Calculated properties

Crystal  Symmetry  System  Method  Remark  E$_{surf}$ [J m⁻²]
V$_{2}$Ti$_{3}$AlN$_{3}$  #123  (111) face  r²SCAN  -  1.91
FeMn$_{4}$Te$_{5}$  #166  (10$\bar{1}$7) face  r²SCAN  perhaps lowered by a distortion  0.33
NbCsO$_{2}$F$_{2}$  #7  (111) face  GGA-PBEsol  -  0.41
BaC$_{6}$F  #194  (0001) face  r²SCAN  -  0.29
Zn5Be3Te8  P-4  (102) surface  r²SCAN  -  0.35
PdAg$_{2}$O$_{3}$  #74  (114) face  r²SCAN  -  0.55
MnFe6Co2  C2/m  (10-1) surface  r²SCAN  -  2.56
SrClF$_{3}$  #187  (10$\bar{1}$1) face  r²SCAN  may be polar  0.66
Sc$_{10}$O$_{6}$Se$_{9}$  #12  (11$\bar{1}$) face  r2SCAN+rVV10  -  0.85
V$_{2}$MgB$_{6}$  #166  (01$\bar{1}$2) face  r²SCAN  -  2.83
PrKS$_{2}$  #166  (10$\bar{1}$7) face  r2SCAN+rVV10  -  0.58
RuSbAs  P21/c  (100) surface  r2SCAN+rVV10  -  1.47
FeMoTa$_{2}$  #225  (331) face  r²SCAN  -  3.02
Rb3KLi2Y2(O2)F10  C2/c  (010) surface  r2SCAN+rVV10  -  0.57
ordered Ge$_{3}$Sb$_{1.5}$As$_{0.5}$  #6  (001) face  r2SCAN+rVV10  -  0.19
W$_{3}$Ti  #166  (10$\bar{1}$4) face  r²SCAN  -  3.49
WTiO$_{4}$  #12  (311) face  r2SCAN+rVV10  -  1.59
KAuH3  I4/mmm  (112) surface  r2SCAN+rVV10  -  0.32
Ta3Os  P4/mmm  (001) surface  GGA-PBEsol  -  3.30
Mg2Os4Si5  Ibam  (010) surface  r²SCAN  perhaps lowered by a distortion  1.36
CaZrTa2O2N4  P1  (112) surface  r²SCAN  -  1.41
MgFe2As2  P2/c  (10-1) surface  r²SCAN  -  0.69
ZrRaS$_{3}$  #62  (010) face  r2SCAN+rVV10  may be polar  0.73
CuTaSi  #139  (112) face  r²SCAN  -  1.78